| formula | space group | system | method | closest gold–magnesium distance, charge state -1 [Å] |
|---|---|---|---|---|
| rutile MgF2 | P42/mnm | interstitial Au | DD-RSH-CAM | 2.50 |